| Crystal | Theory | Magnitude of the dipole moment [D] | Average static electronic dipole polarizability [Å^3] |
|---|---|---|---|
| gaseous pyridazine | ωB97M-V without VV10//ωB97X-D3(BJ) | 4.23 | 8.68 |